Task: estimate the PBE result for the (110) face of HfTiSi₂ in P2₁/m, #11 (15.1 Å thin film).
Answer: mean nearest-neighbour distance 2.518 Å, film thickness (nucleus to nucleus) 13.83 Å and shortest interatomic distance d_min 2.378 Å

Task: estimate the rev-vdW-DF2 result for a nanosheet of WMoSeTe₃ in Pm, #6 (2L).
Answer: mean nearest-neighbour distance 2.639 Å, vertical distance between the top and bottom atoms 10.69 Å and average interlayer distance d 6.977 Å

Q: What does PBEsol give for the (112̄0) face of hcp Y in P6₃/mmc, #194 (5.4 Å thin film)?
A: The mean nearest-neighbour distance is 3.362 Å, the film thickness (nucleus to nucleus) is 3.423 Å and the shortest interatomic distance d_min is 3.362 Å.

Task: estimate the PBEsol result for the (010) surface of HfTiO4 in Pc (5.3 Å film) (remark: doubtful: the cells may differ in a second way, such as a distortion that only some of them made, so their differences needn't come from the stated change).
Answer: mean nearest-neighbour distance 1.872 Å and shortest interatomic distance d_min 1.811 Å

Q: What does PBEsol give for the (001) face of rock-salt CdSe (17.0 Å thin film)?
A: The mean nearest-neighbour distance is 2.763 Å, the film thickness (nucleus to nucleus) is 14.25 Å and the shortest interatomic distance d_min is 2.715 Å.

Task: estimate the PBEsol result for a slab cut parallel to the (112̄0) plane of Ta₂BP (roughly 8 angstroms thick, using the ordered phase's crystallographic axes, outermost boron atoms replaced by carbon).
Answer: mean nearest-neighbour distance 2.253 Å, vertical distance between the top and bottom atoms 7.231 Å and distance from a substituted site to the nearest host atom in the film 2.128 Å

Task: estimate the r2SCAN result for the (110) face of antifluorite Li₂S (8.1 Å thin film).
Answer: mean nearest-neighbour distance 2.394 Å and film thickness (nucleus to nucleus) 5.910 Å

Task: estimate the PBE result for a nanosheet of LaOBiSeS.
Answer: mean nearest-neighbour distance 2.556 Å, vertical distance between the top and bottom atoms 11.58 Å, unit-cell parameter a 4.104 Å, mean nearest-neighbor distance d_NN(S) 2.515 Å and mean nearest-neighbor distance d_NN(Se) 2.962 Å

Q: What does r2SCAN give for the (0001) face of PaPt₃ in P6₃/mmc, #194 (10.1 Å thin film)?
A: The mean nearest-neighbour distance is 2.850 Å, the film thickness (nucleus to nucleus) is 7.489 Å and the shortest interatomic distance d_min is 2.847 Å.

Task: estimate the PBE result for the (11-20) surface of CdZnO2 in R3m (3.4 Å film).
Answer: mean nearest-neighbour distance 1.915 Å, film thickness (nucleus to nucleus) 1.921 Å and shortest interatomic distance d_min 1.839 Å

Q: What does PBEsol give for the (110) surface of RuCoNiAl in F-43m (4.1 Å film)?
A: The mean nearest-neighbour distance is 2.435 Å, the film thickness (nucleus to nucleus) is 2.541 Å and the shortest interatomic distance d_min is 2.403 Å.

Q: What does PBEsol give for the (100) face of In₄AlAs₅ in I4̄m2, #119 (4.3 Å thin film)?
A: The mean nearest-neighbour distance is 2.541 Å, the film thickness (nucleus to nucleus) is 2.941 Å and the shortest interatomic distance d_min is 2.401 Å.